Computed values

| compound | system | functional | ΔE vs. the undeformed cell [meV per atom] | ⟨σ∥⟩ (tension positive) [GPa] |
|---|---|---|---|---|
| wurtzite Si0.5Ge0.5 | +3.6% biaxial strain in the (0001) plane | SevenNet-l3i5 (machine-learned potential) | 24.84 | 4.684 |